SnTiBa₂O₆ [Fm3̄m] by r2SCAN => mean Bader basin volume (Ba) 20.9 Å³, mean Bader basin volume (Ti) 6.9 Å³, mean Bader basin volume (Sn) 9.7 Å³, mean Bader basin volume (O) 12.6 Å³